When an O atom (bonded to 1 In, 1 Ga and 1 Zn; to 2 In, 1 Ga and 1 Zn without the defect; 3.93 Å from the defect) at interstitial H (charge +1; as a hydroxyl; nearest metals Zn at 2.4 Å, Zn at 2.5 Å, Zn at 2.7 Å, In at 3.1 Å and Ga at 3.4 Å) in amorphous InGaZnO₄ with a low mass density of 5.53 g cm⁻³ is calculated with LAK on r2SCAN geometries (remark: such values missed their lab check; a learned potential made the glass; includes a lasting rearrangement of the glass), the NQCC C_Q for ¹⁷O is -3.93 MHz.